Simulation summary

According to PBEsol, LaZnP (P6_3/mmc) has a density of 6.459 g/cm^3, an avg. NN distance r_NN of 2.609 Å, an a of 4.036 Å, a unit cell dimension c of 8.575 Å and a mean bond length between the Zn site and its 3 nearest neighbours of 2.330 Å.